Within r²SCAN, an O atom (bonded to 2 In and 1 Ga; 3.27 Å from the defect) at interstitial H (charge +1; as a hydroxyl; nearest metals Zn at 2.6 Å, Zn at 2.6 Å, Zn at 2.7 Å, In at 2.9 Å and Ga at 3.1 Å) in amorphous InGaZnO4 quenched at 270 K/ps (remark: not checked against measurements; a learned potential made the glass; without the cell's charged background, about 0.2 eV higher per unit of positive charge; with the core hole its sign may differ) is found to have an initial-state O 1s core-level binding energy shift relative to the O average in the defect-free film of -0.09 eV and an O 1s binding energy shift in the initial-state approximation, relative to the same atom without the defect of 0.05 eV. an O-vacancy defect near the Hf0.5Zr0.5O2(100) (orthorhombic)/SiO2 (amorphous) interface (depth 1.8 Å into o-Hf0.5Zr0.5O2 measured from interface 2, 1 Hf + 2 Zr coordination) was studied in HSE (remark: one site in one model; this method missed its lab check), where its U_eff (q = 0) equals 0.99 eV and its U_eff (q = -1) equals -0.10 eV. a single interstitial Na atom in a-Ti42C17N41 (geometry-optimized from the largest cavities, site average) was studied in PBEsol on r2SCAN geometries (remark: the same calculation in r2SCAN missed its lab check; a learned potential made the glass; single hops understate the barrier to diffusion), where its smallest single-jump activation barrier equals 0.93 eV and its formation energy of the saddle-point configuration of the lowest-barrier hop, with μ_Na = E(bulk Na) equals 0.68 eV. The etch step (*O)2Si(CH3)2 + HF(g) + HF(g) → (*O)SiF(CH3)2 + *OH + HF(g) (HF breaking the Si-O back bond, with a second HF as the proton's relay) on a-SiO2 surface at a coverage of 4.1 Si-CH3 nm⁻² (central Si with r(Si–O) = 1.64, 1.65 Å and r(Si–C) = 1.84, 1.85 Å before reaction, scissile bond 1.65 Å, A_cell = 1.45 nm²) was studied in transition-state theory on RPBE//r2SCAN+rVV10 (remark: r2SCAN+rVV10 missed its lab check on barriers; may include the release of crowding strain; one patch of a glass that a learned potential made; one site of one small amorphous model), where its log₁₀ of the surface reaction rate constant k (s⁻¹) from the adsorbed state at 25 °C equals -9.9, its log₁₀ of the surface reaction rate constant k (s⁻¹) from the adsorbed state at 250 °C equals -0.8 and its log₁₀ of the surface reaction rate constant k (s⁻¹) from the adsorbed state at 600 °C equals 4.0.